DFT results

1. P on C's site near the interface of SiO2 on the polar faces of 4H-SiC, 1.2 Å into the 4H-SiC from interface 1, the Si face, (0001), of 4H-SiC against SiO2, at a site bonded to 4 Si: HISS (remark: one site in one model; shallow levels aren't counted) thermodynamically stable charge state over the entire 4H-SiC band gap 1 e